{"compound": "wolframite-type NiMoO4", "system": "(001) face, 9.7-Å-thick slab", "method": "r²SCAN", "remark": "not the ground state", "largest spin moment on one atom [μB]": 1.632}
{"compound": "Rb3NiO2", "space_group": "P42/mnm", "method": "r²SCAN", "largest spin moment on one atom [μB]": 0.847}
{"compound": "Sc6IrO12", "space_group": "R-3", "method": "mBEEF", "largest spin moment on one atom [μB]": 1.572}
{"compound": "CrPd2O6", "space_group": "C2/m", "method": "HSE06", "largest spin moment on one atom [μB]": 2.293}
{"compound": "MnS2O6F2", "space_group": "P-3", "system": "Va_{S}⁰, 33-atom simulation cell", "method": "r2SCAN+rVV10", "remark": "doubtful: the result may have an error that comes from the set-up or the analysis", "largest spin moment on one atom [μB]": 3.016}
{"compound": "NaFeGe2O6", "space_group": "C2/c", "system": "(001) surface, 5.3 Å film", "method": "PBEsol", "remark": "not the ground state", "largest spin moment on one atom [μB]": 3.666}
{"compound": "Li2UBr6", "space_group": "P-31c", "method": "rVV10", "remark": "not the ground state", "largest spin moment on one atom [μB]": 1.940}
{"compound": "Fe2P2O7", "space_group": "C2/m", "system": "(010) face, 8.0-Å-thick slab", "method": "PBEsol", "largest spin moment on one atom [μB]": 3.395}
{"compound": "Ba2SrFeO6", "space_group": "I4/m", "system": "(100) face, 11.8-Å-thick slab", "method": "r²SCAN", "largest spin moment on one atom [μB]": 2.502}
{"compound": "MnNb2S6", "system": "isolated sheet", "method": "HSE06", "largest spin moment on one atom [μB]": 3.346}
{"compound": "Cs2LiCrBr6", "space_group": "P-3m1", "system": "(10-10) surface, 12.9 Å film", "method": "PBEsol", "largest spin moment on one atom [μB]": 2.741}
{"compound": "LiTl2FeF6", "space_group": "Fm-3m", "method": "PBEsol+U", "largest spin moment on one atom [μB]": 4.243}